First-principles data

| Formula | Symmetry | System | Method | E_vac − E_F [eV] |
|---|---|---|---|---|
| titanium tantalum carbide (Ti5TaC6) | C2/m | (10-1) surface plane | r²SCAN | 4.18 |